{"compound": "InGaZnO₄ with an amorphous structure", "system": "O atom (bonded to 1 In, 2 Ga and 1 Zn at 1.97 to 2.20 Å), defect-free, melt-quenched sample 3", "method": "HSE06 on r2SCAN geometries", "remark": "such values missed their lab check; a learned potential made the glass", "electric quadrupole coupling constant C_Q of the O-17 nucleus [MHz]": 2.03}
{"compound": "amorphous In-Zn oxide (In:Zn = 1:1)", "system": "O atom (bonded to 2 In and 3 Zn at 1.97 to 2.37 Å), defect-free, quenched sample 4", "method": "r2SCAN with semicore states", "remark": "such values missed their lab check; a learned potential made the glass", "electric quadrupole coupling constant C_Q of the O-17 nucleus [MHz]": -1.65}
{"compound": "non-crystalline In–Ga–Zn oxide with [In]:[Ga]:[Zn] = 3:1:1", "system": "O atom (bonded to 3 In and 1 Ga at 1.95 to 2.25 Å), defect-free, melt-quenched sample 4", "method": "LAK on r2SCAN geometries", "remark": "such values missed their lab check; a learned potential made the glass", "electric quadrupole coupling constant C_Q of the O-17 nucleus [MHz]": 2.40}
{"compound": "amorphous In-Zn oxide (In:Zn = 5:1)", "system": "O atom (bonded to 3 In and 1 Zn; 3.27 Å from the defect) at an O vacancy holding one H (charge +1; as H on metal; the missing O was bonded to 4 In and 1 Zn; nearest metals Zn at 1.9 Å, In at 2.4 Å, In at 2.6 Å, In at 2.8 Å and In at 2.8 Å)", "method": "r²SCAN", "remark": "such values missed their lab check; a learned potential made the glass", "electric quadrupole coupling constant C_Q of the O-17 nucleus [MHz]": -1.69, "η_Q": 0.79}
{"compound": "amorphous In-Zn-O with In:Zn = 1:3", "system": "O atom (bonded to 4 Zn; 3.61 Å from the defect) at interstitial H (charge -1; as H on metal; nearest metals Zn at 1.7 Å, Zn at 1.7 Å, Zn at 2.5 Å, Zn at 2.7 Å and Zn at 2.8 Å)", "method": "LAK on r2SCAN geometries", "remark": "such values missed their lab check; a learned potential made the glass; usually not the lowest form at this charge", "electric quadrupole coupling constant C_Q of the O-17 nucleus [MHz]": 2.74}
{"compound": "amorphous In-Ga-Zn oxide (In:Ga:Zn = 3:1:2)", "system": "O atom (bonded to 2 Ga and 2 Zn; 3.48 Å from the defect) at interstitial H (charge -1; as a hydroxyl; nearest metals Zn at 2.5 Å, Ga at 2.9 Å, In at 2.9 Å, Ga at 2.9 Å and In at 3.0 Å)", "method": "HSE06 on r2SCAN geometries", "remark": "such values missed their lab check; a learned potential made the glass; it may ionize in a larger cell; metals trap two of the electrons, and in HSE06 such forms are almost never as stable as charge +1; the sign means little, as η is near 1", "electric quadrupole coupling constant C_Q of the O-17 nucleus [MHz]": -2.82}
{"compound": "non-crystalline In–Ga–Zn oxide with [In]:[Ga]:[Zn] = 1:1:2", "system": "O atom (bonded to 1 In, 1 Ga and 1 Zn; 3.10 Å from the defect) at an O vacancy (charge 0; the missing O was bonded to 1 Ga and 2 Zn; nearest metals Ga at 1.5 Å, Zn at 1.6 Å, Zn at 1.7 Å, Zn at 3.2 Å and Ga at 3.3 Å)", "method": "HSE06 on r2SCAN geometries", "remark": "such values missed their lab check; a learned potential made the glass", "electric quadrupole coupling constant C_Q of the O-17 nucleus [MHz]": 5.03}
{"compound": "amorphous In-Zn-O with In:Zn = 1:5", "system": "O atom (bonded to 2 In and 2 Zn; 3.77 Å from the defect) at an O vacancy holding two H (charge +2; as one H on metal and a hydroxyl; the missing O was bonded to 1 In and 3 Zn; nearest metals Zn at 1.9 Å, Zn at 2.2 Å, In at 2.3 Å, Zn at 2.8 Å and Zn at 3.1 Å)", "method": "r²SCAN", "remark": "such values missed their lab check; a learned potential made the glass; the sign means little, as η is near 1", "electric quadrupole coupling constant C_Q of the O-17 nucleus [MHz]": -2.11, "η_Q": 0.93}
{"compound": "amorphous In-Ga-Zn oxide (In:Ga:Zn = 2:1:1)", "system": "O atom (bonded to 2 In and 2 Zn; 3.62 Å from the defect) at an O vacancy holding one H (charge -1; as H on metal; the missing O was bonded to 2 In and 2 Zn; nearest metals Zn at 1.5 Å, In at 2.1 Å, In at 2.2 Å, Zn at 2.4 Å and In at 3.4 Å)", "method": "HSE06 on r2SCAN geometries", "remark": "such values missed their lab check; a learned potential made the glass; it may ionize in a larger cell; metals trap two of the electrons, and in HSE06 such forms are almost never as stable as charge +1", "electric quadrupole coupling constant C_Q of the O-17 nucleus [MHz]": 3.08}
{"compound": "amorphous In-Ga-O with In:Ga = 1:1", "system": "O atom (bonded to 4 In; 2.42 Å from the defect) at an O vacancy (charge 0; the missing O was bonded to 4 In; nearest metals In at 1.7 Å, In at 2.1 Å, In at 2.5 Å, In at 2.6 Å and Ga at 3.8 Å)", "method": "r²SCAN", "remark": "such values missed their lab check; a learned potential made the glass; includes a lasting rearrangement of the glass; the sign means little, as η is near 1", "electric quadrupole coupling constant C_Q of the O-17 nucleus [MHz]": -2.39, "η_Q": 0.93}
{"compound": "non-crystalline In–Ga–Zn oxide with [In]:[Ga]:[Zn] = 1:1:4", "system": "O atom (neighbours Ga at 1.82 Å (which has 4 O), Zn at 1.94 Å (4 O), Zn at 2.02 Å (4 O); 2.57 Å from the defect) at interstitial H (charge -1; as H on metal; nearest metals Zn at 1.6 Å, Zn at 1.8 Å, In at 2.9 Å, Zn at 3.0 Å and In at 3.3 Å)", "method": "LAK on r2SCAN geometries", "remark": "such values missed their lab check; a learned potential made the glass; usually not the lowest form at this charge", "electric quadrupole coupling constant C_Q of the O-17 nucleus [MHz]": 4.51, "η_Q": 0.64}
{"compound": "non-crystalline In–Ga–Zn oxide with [In]:[Ga]:[Zn] = 1:2:1", "system": "O atom (bonded to 2 In and 1 Ga; 2.99 Å from the defect) at an O vacancy holding one H (charge +1; as H on metal; the missing O was bonded to 2 In and 1 Ga; nearest metals In at 2.0 Å, In at 2.1 Å, Ga at 3.0 Å, In at 3.3 Å and Zn at 3.3 Å)", "method": "HSE06 on r2SCAN geometries", "remark": "such values missed their lab check; a learned potential made the glass", "electric quadrupole coupling constant C_Q of the O-17 nucleus [MHz]": 6.42}
{"compound": "non-crystalline In–Ga–Zn oxide with [In]:[Ga]:[Zn] = 2:1:2", "system": "O atom (bonded to 2 In, 1 Ga and 1 Zn; 3.68 Å from the defect) at interstitial H (charge +1; as a hydroxyl; nearest metals Ga at 2.3 Å, Ga at 2.5 Å, Zn at 2.7 Å, Ga at 3.3 Å and In at 3.3 Å)", "method": "HSE06 on r2SCAN geometries", "remark": "such values missed their lab check; a learned potential made the glass; includes a lasting rearrangement of the glass", "electric quadrupole coupling constant C_Q of the O-17 nucleus [MHz]": 2.45}
{"compound": "non-crystalline In–Ga–Zn oxide with [In]:[Ga]:[Zn] = 4:2:3", "system": "O atom (bonded to 3 In and 1 Zn at 1.95 to 2.34 Å), defect-free, melt-quenched sample 3", "method": "HSE06 on r2SCAN geometries", "remark": "such values missed their lab check; a learned potential made the glass", "electric quadrupole coupling constant C_Q of the O-17 nucleus [MHz]": 2.86}
{"compound": "non-crystalline In–Ga–Zn oxide with [In]:[Ga]:[Zn] = 2:2:1", "system": "O atom (bonded to 4 In; 2.81 Å from the defect) at interstitial H (charge +1; as a hydroxyl; nearest metals In at 2.6 Å, Ga at 2.6 Å, In at 2.7 Å, Ga at 2.7 Å and Ga at 3.0 Å)", "method": "r²SCAN", "remark": "such values missed their lab check; a learned potential made the glass", "electric quadrupole coupling constant C_Q of the O-17 nucleus [MHz]": 1.35, "η_Q": 0.60}
{"compound": "amorphous Ga-Zn oxide (Ga:Zn = 1:5)", "system": "O atom (bonded to 1 Ga and 2 Zn; 3.47 Å from the defect) at interstitial H (charge +1; as a hydroxyl; nearest metals Zn at 2.6 Å, Zn at 2.7 Å, Zn at 2.8 Å, Zn at 3.0 Å and Zn at 3.0 Å)", "method": "r²SCAN", "remark": "such values missed their lab check; a learned potential made the glass; includes a lasting rearrangement of the glass", "electric quadrupole coupling constant C_Q of the O-17 nucleus [MHz]": 4.16, "η_Q": 0.53}
{"compound": "In₂O₃ with an amorphous structure", "system": "O atom (bonded to 3 In at 2.10 to 2.16 Å), defect-free, melt-quenched sample 3", "method": "HSE06 on r2SCAN geometries", "remark": "such values missed their lab check; a learned potential made the glass", "electric quadrupole coupling constant C_Q of the O-17 nucleus [MHz]": 4.19}
{"compound": "non-crystalline In–Ga–Zn oxide with [In]:[Ga]:[Zn] = 10:1:1", "system": "O atom (bonded to 4 In; 3.23 Å from the defect) at an O vacancy (charge 0; the missing O was bonded to 3 In; nearest metals In at 1.9 Å, In at 2.0 Å, In at 2.3 Å, In at 3.5 Å and In at 3.8 Å)", "method": "LAK on r2SCAN geometries", "remark": "such values missed their lab check; a learned potential made the glass; it may ionize in a larger cell", "electric quadrupole coupling constant C_Q of the O-17 nucleus [MHz]": 1.65}
{"compound": "amorphous In-Ga-Zn oxide (In:Ga:Zn = 2:3:1)", "system": "O atom (bonded to 2 In, 1 Ga and 1 Zn at 1.85 to 2.20 Å), defect-free, quenched sample 1", "method": "HSE06 on r2SCAN geometries", "remark": "such values missed their lab check; a learned potential made the glass", "electric quadrupole coupling constant C_Q of the O-17 nucleus [MHz]": -3.08}
{"compound": "amorphous In-Ga-O with In:Ga = 3:1", "system": "O atom (bonded to 3 In; 3.64 Å from the defect) at an O vacancy (charge +2; the missing O was bonded to 3 In and 1 Ga; nearest metals In at 2.2 Å, Ga at 2.3 Å, In at 2.3 Å, In at 2.8 Å and Ga at 3.1 Å)", "method": "r²SCAN", "remark": "such values missed their lab check; a learned potential made the glass", "electric quadrupole coupling constant C_Q of the O-17 nucleus [MHz]": 3.10, "η_Q": 0.23}
{"compound": "amorphous In-Zn-O with In:Zn = 2:1", "system": "O atom (bonded to 1 In and 3 Zn; 3.61 Å from the defect) at interstitial H (charge -1; as a hydroxyl; nearest metals Zn at 2.5 Å, Zn at 2.6 Å, In at 2.6 Å, In at 2.6 Å and In at 2.8 Å)", "method": "LAK on r2SCAN geometries", "remark": "such values missed their lab check; a learned potential made the glass; it may ionize in a larger cell; metals trap two of the electrons, and in HSE06 such forms are almost never as stable as charge +1; includes a lasting rearrangement of the glass; the sign means little, as η is near 1", "electric quadrupole coupling constant C_Q of the O-17 nucleus [MHz]": 1.61}
{"compound": "non-crystalline In–Ga–Zn oxide with [In]:[Ga]:[Zn] = 1:3:2", "system": "O atom (bonded to 2 Ga and 2 Zn; 2.76 Å from the defect) at an O vacancy holding one H (charge +1; as H on metal; the missing O was bonded to 1 In and 2 Ga; nearest metals Ga at 1.8 Å, In at 2.1 Å, Ga at 2.8 Å, Ga at 3.2 Å and Ga at 3.2 Å)", "method": "HSE06 on r2SCAN geometries", "remark": "such values missed their lab check; a learned potential made the glass", "electric quadrupole coupling constant C_Q of the O-17 nucleus [MHz]": -2.35}
{"compound": "amorphous Ga-Zn-O with Ga:Zn = 2:1", "system": "O atom (bonded to 2 Ga and 1 Zn; 3.04 Å from the defect) at interstitial H (charge -1; as H on metal; nearest metals Ga at 1.6 Å, Zn at 1.8 Å, Ga at 2.9 Å, Ga at 3.2 Å and Zn at 3.2 Å)", "method": "HSE06 on r2SCAN geometries", "remark": "such values missed their lab check; a learned potential made the glass; usually not the lowest form at this charge; includes a lasting rearrangement of the glass", "electric quadrupole coupling constant C_Q of the O-17 nucleus [MHz]": 5.11}
{"compound": "non-crystalline In–Ga–Zn oxide with [In]:[Ga]:[Zn] = 5:1:3", "system": "O atom (bonded to 1 Ga and 2 Zn; 3.09 Å from the defect) at interstitial H (charge -1; as H on metal; nearest metals In at 1.8 Å, Zn at 1.9 Å, In at 2.7 Å, Zn at 2.8 Å and Zn at 3.6 Å)", "method": "HSE06 on r2SCAN geometries", "remark": "such values missed their lab check; a learned potential made the glass; usually not the lowest form at this charge", "electric quadrupole coupling constant C_Q of the O-17 nucleus [MHz]": 5.03}